Calculated properties

| Formula | Case | Theory | Remark | Thermodynamic charge transition level ε(0/-1) relative to the valence band maximum of monolayer WSe2 [eV] |
|---|---|---|---|---|
| a Se vacancy with added N near the interface of amorphous Al2O3 on monolayer WSe2 | 1.6 Å into the monolayer WSe2 from interface 1 | TASK | one site in one model; includes a wider rearrangement of the stack; the same calculation in HSE06 missed its lab check | 0.47 |